We ran SevenNet-l3i5 (machine-learned potential) on AlInPAs (space group I2₁2₁2₁) and found that its maximum zone-centre vibrational frequency of the computational cell is 394.7 cm⁻¹ and its alloy formation enthalpy from the P4̄m2 parent compounds In₂PAs and Al₂PAs is -6.072 meV atom⁻¹.
When KNaNiF₆ (space group F4̄3m) is calculated with GGA-PBE, the maximum zone-centre vibrational frequency of the computational cell is 619.9 cm⁻¹.
We ran GGA-PBEsol on Na3LiI4 (space group Pm-3m) and found that its maximum zone-centre vibrational frequency of the computational cell is 143.4 cm⁻¹.
When La₂YAl₃O₉ (space group P3̄m1) is calculated with SevenNet-0 (machine-learned potential), the maximum zone-centre vibrational frequency of the computational cell is 780.8 cm⁻¹.
When an isolated sheet of AlGaN₂ is calculated with GGA-PBE, the maximum zone-centre vibrational frequency of the computational cell is 864.1 cm⁻¹.
When Sn3SiGeC3 (space group R3m) is calculated with PET-OMat-S (machine-learned potential), the maximum zone-centre vibrational frequency of the computational cell is 573.9 cm⁻¹ and the alloy formation enthalpy from the P4̄3m parent compounds Sn₃SiGe₄ and Sn₃SiC₄ is 223.1 meV atom⁻¹.
We ran r2SCAN+D3(BJ) on ZrSnO₄ (space group I4₁/a) and found that its maximum zone-centre vibrational frequency of the computational cell is 730.3 cm⁻¹.
When In2Ga4As5N (space group Cm) is calculated with PET-OMat-S (machine-learned potential), the maximum zone-centre vibrational frequency of the computational cell is 497.8 cm⁻¹.
When gamma-silicon nitride (space group Fd3̄m) is calculated with GGA-PBE, the maximum zone-centre vibrational frequency of the computational cell is 936.1 cm⁻¹.
We ran GGA-PBEsol on an isolated sheet of indium(III) bromide (InBr₃) and found that its maximum zone-centre vibrational frequency of the computational cell is 220.9 cm⁻¹.
We ran MACE-MPA-0 (machine-learned potential) on Li₂ZnSiGeO₆ (space group P2) and found that its maximum zone-centre vibrational frequency of the computational cell is 945.5 cm⁻¹ and its alloy formation enthalpy from the P2 parent compounds Li₂ZnGe₂O₆ and Li₂ZnSi₂O₆ is 7.423 meV atom⁻¹.